DFT results

stishovite (silica) (P42/mnm), neutral Si vacancy (VSi), supercell size: 48 atoms, chemical potential limit: O-rich by rev-vdW-DF2 (remark: doubtful: it includes the strain energy of another functional's geometry) => E_form 5.7 eV